Computed values

## cubic Y2O3 (space group Ia-3), F on O's site next to Zr on Y's site, charge +1, spin 1/2, on the Y site with 6 O at a mean 2.28 Å, about C1 symmetry, nucleus: O with 1 Zr at 2.25 Å and 3 Y at 2.29 to 2.34 Å, 2.25 Å from the atom with the most spin
r²SCAN on HSE06 geometries results
remark: the sign means little, as η is near 1
oxygen-17 quadrupole coupling constant (QCC): 0.78 MHz

## hydroxylated hexagonal La₂O₃(0001) (10.0 OH/nm²), surface O atom (bonded to O and 3 La; 2.7 Å below the adsorbate-free surface's top heavy atom) beside reacted ClF3 (split into ClF2 (on La) and F (on La)), adsorbate coverage of 0.83 per nm²
HSE06 ΔSCF on r²SCAN+rVV10 geometries results
remark: its lab check passed, but had no case like this; one of several forms of this termination; the surface is metastable, as it has a lower form; other products may be lower; a little less sure, as it converged slowly
BE(O 1s) relative to E_vac of the surface prior to adsorption (single-line experimental calibration): 535.06 eV

## β-Si₃N₄(10-10) surface with 4.5 NH₂/nm² and 4.5 NH/nm², reaction N-H* + WF6 → N-WF5* + HF (first ligand exchange), simulation box cross-sectional area: 1.32 nm2
HSE06-D3(BJ)//r²SCAN+rVV10 with a ωB97M-V cluster correction results
remark: not checked against measurements; includes a rearrangement of the surface; other bonds change too
binding energy of the reactant to the surface (negative if bound): -1.27 eV

## anatase TiO₂:B,F (1 B replacing Ti, 1 F replacing O, 16-formula-unit cell), most stable configuration found, fully relaxed cell
DFT-LDA results
remark: the same calculation in r2SCAN+rVV10 missed its lab check; the rutile cell can't hold a distortion that may lower it; these methods wrongly put other TiO2 phases below rutile
total energy with respect to the rutile phase: -1.1 meV per formula unit

## α-cristobalite SiO₂(101) with 4.9 single Si-OH groups per nm², reaction O-SiMe3* + Ta(NMe2)5 → O-Ta(NMe2)4* + SiMe3(NMe2) (inhibitor's displacement; following O-H* + SiMe3(NMe2) → O-SiMe3* + HNMe2; the grafted Si is bonded to one O of the surface), slab model with a 1.63 nm² lateral cell
r²SCAN+rVV10 results
remark: the saddle covers only part of the step
transition-state interatomic distance of the Ta–O bond made in the reaction: 5.30 Å
transition-state interatomic distance of the Si–N bond made in the reaction: 1.95 Å
TS bond length of the Si–O bond that is cleaved: 2.79 Å
TS bond length of the Ta–N bond that is cleaved: 2.29 Å
lower bound on ν‡ (imaginary mode, absolute value): 36 cm^-1

## Mo₃Si(110) surface reaction MoOBr* → MoBr* + O* (Si-terminated slab, 17.7 at./nm² of preadsorbed Si), slab area 1.35 × 10⁻¹⁴ cm² per cell
optB88-vdW//rev-vdW-DF2 results
remark: this method puts whole depositions too far uphill; the surface itself rearranges; an adsorbed state may be short-lived; the search may have missed a lower arrangement of the layer
surface reaction energy ΔE, each adsorbate in its own cell: -0.90 eV

## amorphous Al₂O₃ with 7.2 OH groups/nm², C atom (in a molecule with no bond to the surface; bonded to H, 2 C and Ru; one of 10 alike) of intact adsorbed RuCp2, adsorbate coverage of 0.90 per nm²
r²SCAN ΔSCF on r²SCAN+rVV10 geometries results
remark: its lab check passed, but had no case like this; one small patch, and a learned potential made the glass; the surface is metastable, as it has a lower form
BE(C 1s) relative to E_vac of the surface prior to adsorption (single-line experimental calibration): 289.42 eV

## AbA BcB-stacked Janus bilayer WSSe (Se-W-S/S-W-Se), at 4 GPa vertical pressure, sites listed from the bottom up, capitals for anions
DFT-LDA results
remark: not checked against measurements
valence band edge referenced to the upper vacuum level: -4.443 eV
CBM energy referenced to the top-surface vacuum level: -3.766 eV

## Ru(hfac)2(CO)2 adsorbed on Ru(0001) precovered with 13.2 Al per nm², 1.59 nm² cell, hfac: hexafluoroacetylacetonate
rev-vdW-DF2 results
remark: this method missed its lab check on clean surfaces; the surface itself rearranges; an adsorbed state may be short-lived; the search may have missed a lower arrangement of the layer
adsorption energy E_ads (negative = bound): -2.64 eV

## Ta (space group Im-3m), random substitution of tantalum by magnesium, defect-to-lattice-site ratio 12.0:100, frozen ions, orientationally averaged
r²SCAN + Kubo-Greenwood on PBEsol geometries results
electrical resistivity in the T → 0 limit: 60.5 μΩ cm
residual resistivity per unit defect concentration: 5.0 μΩ cm per % of sites

## bare (111)-oriented iridium surface, surface Ir atom (bonded to 9 Ir, and to C of the adsorbate; level with the adsorbate-free surface's top heavy atom; one of 4 alike) beside the adsorbed product of the step CCTBA → CO* + C11H10Co2O5* (CCTBA dissociates at its Co-C bond), adsorbate coverage of 0.98 per nm²
RPBE ΔSCF on r²SCAN+rVV10 geometries results
remark: its lab check passed, but had no case like this; the product may have lower forms
E_B(Ir 4f7/2) (E_F = 0, calibrated to one experimental line): 60.44 eV
ΔE_B(Ir 4f7/2) relative to the substrate line: -0.37 eV

## bare (0001)-oriented titanium surface, ordered monolayer of the amine C4H11N (R-NH2 → RNH2*, R = butyl), grafting density 3.85 molecules/nm², 2 per simulation cell
rev-vdW-DF2 results
remark: r2SCAN+rVV10's magnetism here may be an artefact; without spin, though the layer may be magnetic
number of gauche defects in the chains: 0 per cell
mean count of surface attachment bonds: 1 per molecule
mean bond length between adsorbate N and surface Ti: 2.23 Å

## gas-phase adduct of AlH(CH₃)₂ with H₂O₂ preceding protonolysis to AlH(CH₃)(OOH) and CH₄, spin multiplicity 1
ωB97X-D3(BJ) results
Al–C distance (bond broken in the reaction): 1.96 Å
Al–C Mayer BO (bond cleaved in the reaction): 1.05
H–O distance (bond broken in the reaction): 0.97 Å
H–O Mayer BO (bond cleaved in the reaction): 0.94
Al-O internuclear distance for the bond formed in going from reactants to products: 2.05 Å
Mayer bond order (MBO) of the Al–O bond created during the reaction: 0.45

## amorphous oxide of Ga and Zn in the atomic ratio 1:1, Zn atom (bonded to 4 O; 3.52 Å from the defect) at interstitial H (charge +1; as a hydroxyl; nearest metals Zn at 2.5 Å, Ga at 2.5 Å, Ga at 2.5 Å, Ga at 2.6 Å and Zn at 2.8 Å)
r²SCAN results
remark: not checked against measurements; a learned potential made the glass; includes a lasting rearrangement of the glass; without the cell's charged background, about 0.2 eV higher per unit of positive charge; with the core hole its sign may differ
initial-state Zn 1s core-level binding energy shift relative to the Zn average in the defect-free film: -0.46 eV
Zn 1s binding energy shift in the initial-state approximation, relative to the same atom without the defect: -0.15 eV

## reaction in which H₂O₂ keeps its own O–O bond while splitting the In–O bond of In(OH)₂(H₂O)–OSi(OH)₃ (a cluster model of indium silicate) in water, 3 additional explicit H₂O, etchant at 1 mol L⁻¹, path starting with binding of the new group at the metal center
PBE0-D3(BJ)/SMD//B3LYP-D4 results
remark: this method missed its lab check; a structure keeps a stray imaginary mode; includes the metal's uptake of water; the metal may hold too few waters; forms with a further bridge, which can be much lower, were left out
ΔG(isolated reactants → In–O cleavage TS4) at 25 °C: 8.4 kJ mol⁻¹

## F diffusion in bulk Mo
GGA-PBEsol results
remark: the same calculation in r2SCAN missed its lab check
excess energy of F on a substitutional site over the most favorable F configuration there: 0.00 eV
relative energy of interstitial F, referenced to the most stable F state there: 0.41 eV

## GaAs (space group F-43m), H_i at the Ga core of the perfect 60° dislocation, Burgers vector 1/2⟨110⟩, line along ⟨110⟩, glide plane (111), core structure: glide set, with a 5/7 ring and a single period, one defect per 16.0 Å of line
r²SCAN results
distance between H and its closest neighboring atom at the core, charge -1: 1.67 Å
Loewdin partial charge of the hydrogen atom at the dislocation core, for overall defect charge -1: -0.10 e
distance of the lowest-energy site from the dislocation core centre, charge state -1: 0.7 Å
Voronoi excess volume, before segregation, of its most favourable core site at charge -1: 5.0 %

## cubic GaP, O_P–S_P, charge +1, spin 1/2, about Cs symmetry, nucleus: P with 4 Ga at 2.35 to 2.37 Å, 2.37 Å from the atom with the most spin, mean of 2 alike
PBEsol on HSE06 geometries results
remark: this charge is never the stable one; the isotropic part lacks core polarization; in a test radical the isotropic part was over 25% off the all-electron value
isotropic ³¹P hyperfine coupling constant: 104 MHz
³¹P anisotropic hyperfine coupling constant b (A∥ = a + 2b): 23.5 MHz

## ZrHfO₄ (space group Pc), Mg_Hf–Vac_O, polar orthorhombic phase, Hf and Zr in alternate (001) planes, charge -1, spin 1/2, on the O site with 2 Hf and 1 Zr at a mean 2.11 Å, about C1 symmetry, nucleus: Hf with 6 O at 2.01 to 2.23 Å, 3.58 Å from the atom with the most spin
r²SCAN on HSE06 geometries results
remark: the isotropic part lacks core polarization
isotropic hyperfine coupling constant of ¹⁷⁷Hf: 82.2 MHz
¹⁷⁷Hf dipolar HFC A_dip (A∥ = A_iso + 2A_dip): 9.10 MHz

## ZnInGaO4 (space group R3m), vacancy on Ga's site, ordered model, charge -3
HSE06 (partly with r²SCAN force constants) + T-matrix results
remark: not checked against measurements; the defect's scattering is probably a little low; a charged defect's resonance can depend on the cell's size; the real, disordered material conducts heat much less well; a lower structure may have been missed; this charge state may not be the stable one
first (lowest) phonon-scattering resonance frequency, from phase shifts, whether sharp or broad: 2.3 THz

## amorphous oxide with a metal composition of In:Ga:Zn = 1:3:2, Ga atom (bonded to 4 O; 3.12 Å from the defect) at interstitial H (charge -1; as H on metal; nearest metals In at 1.9 Å, Ga at 1.9 Å, Zn at 2.0 Å, Ga at 3.1 Å and Ga at 3.3 Å)
HSE06 on r²SCAN geometries results
remark: such values missed their lab check; a learned potential made the glass; usually not the lowest form at this charge
quadrupole interaction constant C_Q of the ⁷¹Ga nucleus: 15.6 MHz

## reaction Rh(EtCp)(chd)(g) + 69/4 O2(g) → Rh(s) + 13 CO2(g) + 17/2 H2O(g), chd: 1,3-cyclohexadiene
ωB97M-V with measured sublimation enthalpies results
remark: this method missed its lab check
Δ_rH(298 K): -74.89 eV

## Ti₂CN (space group I4₁/amd), Clᵢ center, most stable site, Cl replaces C and kicks it off its lattice site, Cl bonded to 6 Ti, 8 N and 1 C, displaced C off-lattice, Cl from HCl releasing H₂
r²SCAN results
remark: not checked against measurements; the lowest interstitial has a host atom off its site, which may take a high barrier to reach; in the undisturbed crystal it would dissolve less, bind to vacancies much more strongly and perhaps move faster; the small cell strains the interstitial, raising its energy
solution energy without ZPE correction: 7.61 eV
zero-point-corrected energy of solution ΔE_sol: 7.63 eV

## self-trapped holes (a peroxide at charge +2) in amorphous Ga-Zn oxide (Ga:Zn = 2:1), avg. of sites at the VB top
HISS results
remark: a learned potential made the glass; not checked against measurements, and a related check on crystals missed
(2+/0) CTL below the CBM: 2.90 eV
(2+/0) CTL above the VBM: 1.15 eV

## amorphous HfO2 with 6.7 OH per nm², surface O atom (bonded to 2 H and Hf; donating an H bond to O; 1.1 Å below the adsorbate-free surface's top heavy atom) beside intact adsorbed NbCl5, coverage 0.84 per nm²
PBEsol ΔSCF on r²SCAN+rVV10 geometries results
remark: its lab check passed, but had no case like this; one small patch, and a learned potential made the glass; a bond of the surface opens
BE(O 1s) relative to E_vac of the surface prior to adsorption (single-line experimental calibration): 538.07 eV
ΔE_B(O 1s) relative to the substrate line: 3.56 eV

## TS for ligand exchange between Si(OCH₃)₄ and SiH₃N(CH₃)₂ in the gas phase giving Si(N(CH₃)₂)(OCH₃)₃ + SiH₃OCH₃, step 2 of the 2-step singlet mechanism
ωB97X-D3(BJ) results
magnitude of ν_imag: 136 cm^-1
Hirshfeld charge of the first reactant fragment: -0.07 e

## amorphous oxide of In and Zn in the atomic ratio 5:1, O atom (bonded to 3 In and 1 Zn; 2.96 Å from the defect) at an O vacancy with one H 2.8 Å away (charge -1; as H on metal; the missing O was bonded to 3 In; the metals nearest to the vacant site are In at 1.5 Å, In at 1.9 Å, In at 2.3 Å, In at 2.8 Å and In at 3.4 Å)
r²SCAN results
remark: such values missed their lab check; a learned potential made the glass; metals trap two of the electrons, and in HSE06 such forms are almost never as stable as charge +1
¹⁷O quadrupolar coupling constant C_Q: -2.91 MHz
quadrupolar asymmetry: 0.84

## (111) surface of silicon with every outermost atom terminated by a single hydrogen atom, etch step H(g) → H (on the site's neighbour Si), with none of the surface's bonds parted (the first reaction of H• near the Ge-Si back bond of (*Si)GeH2(OH)), simulation box with 1.15 nm² in-plane area
rev-vdW-DF2//r²SCAN+rVV10 results
remark: not checked against measurements
adsorption energy ΔE_ads of the unreacted species (more negative = more strongly bound): -0.10 eV
relative energy of the product (separated reactants = 0): -0.82 eV

## the reaction Si2H6* → SiH3SiH2* + H* on Si-terminated tetragonal MoSi2(112) precovered with 1.8 C6H6 per nm², 1.65 nm² cell
RPBE//rev-vdW-DF2 results
remark: not checked against measurements; an adsorbed state may be short-lived
surface reaction energy ΔE, each adsorbate in its own cell: -0.65 eV

## P-site-doped GaP (F-43m) with 3.9×10²⁰ Se atoms per cm³ (1.56% of that sublattice), periodically repeated neutral dopants, lattice constants fixed at the undoped r2SCAN values, no SOC
r²SCAN results
remark: not checked against measurements; the sampled k-points may miss some valleys
Fermi level relative to the conduction band minimum: 0.135 eV

## O interstitial near the amorphous SiO₂/amorphous InGaZnO₄ interface, 1.8 Å into the amorphous InGaZnO4 from interface 1, bonded to 1 In + 1 Si + 1 Zn at charge +2, bonded to 1 In + 1 Si + 1 Zn at charge -2
HSE results
remark: one site in one model; the defect moves or rebonds away from this site; its depth differs with its charge
total spin moment in charge state -2: 0.00 Bohr magnetons
nearest-neighbor distance of the O atom, to Si, charge state -2: 1.598 Å
Q(O) from IAO analysis, charge state -2: -1.01 e

## the gas-phase abstraction Si(CH3)4 + Cl → Si(CH2)(CH3)3 + HCl
PW6B95-D3(BJ)//ωB97X-D3(BJ) results
298 K reaction enthalpy: -6.8 kJ mol⁻¹